formula & system & method & remark & result \\
\hline
amorphous ternary oxide containing indium and gallium in a mole ratio of 1 to 1 & O atom (bonded to 2 In and 2 Ga; 2.84 Å from the defect) at an O vacancy (charge 0; the missing O was bonded to 1 In and 2 Ga; nearest metals In at 1.5 Å, Ga at 1.8 Å, Ga at 2.5 Å, Ga at 3.0 Å and Ga at 3.6 Å) & r2SCAN & not checked against measurements; a learned potential made the glass; with the core hole its sign may differ & initial-state O 1s binding-energy shift (relative to its element's mean in the defect-free film) 0.74 eV; initial-state O 1s binding-energy shift (relative to the same atom without the defect) 0.07 eV \\
GaAs & $\mathrm{Co_{Ga}}$ defect, charge -1, spin 3/2, about Td symmetry, nucleus: Ga with 4 As at 2.43 to 2.46 Å, 3.98 Å from the atom with the most spin, mean of 12 alike & HSE06 & - & net spin on the atom (in its Voronoi cell) 0.009 electrons; net s spin on the atom (in its PAW sphere) 0.002 electrons; net p spin on the atom (in its PAW sphere) 0.003 electrons; net d spin on the atom (in its PAW sphere) 0.002 electrons \\
α-PbO$_{2}$ form of TiO$_{2}$ co-doped on the Ti sublattice with 2 Zn and 4 Ta per 12 formula units & lowest-energy configuration found, zero stress & HSE06 on r²SCAN+rVV10 geometries & the same calculation in r2SCAN+rVV10 missed its lab check; these methods wrongly put other TiO2 phases below rutile; the α-PbO2-type cell's phonons weren't tested & energy relative to the rutile phase -6.5 meV per formula unit \\
the reaction Co(CH2CHCH2)(CO)3* → Co(CO)3* + CH2CHCH2* on Co/Si-terminated CoSi(100) precovered with 2.6 CH2CHCH2 per nm² & 1.56 nm² cell & harmonic transition-state theory on r²SCAN+rVV10//rev-vdW-DF2 & the same calculation in rev-vdW-DF2 missed its lab check on clean surfaces' barriers; any barrier to entering the layer is left out; the slab's lower magnetic state isn't used; may be too fast, as any rise to the separated fragments isn't counted & log10 of the reaction probability per collision from the gas (300 °C, if the layer doesn't block it) -1.4 \\